Crystal  Case  Theory  Remark  ⁶⁷Zn NMR quadrupolar coupling parameter C_Q [MHz]
amorphous InGaZnO4 (cooled at 270 K/ps)  Zn atom (bonded to 4 O at 1.92 to 1.97 Å), defect-free, quenched sample 2  r²SCAN with semicore states  such values missed their lab check; a learned potential made the glass; the sign means little, as η is near 1  15.2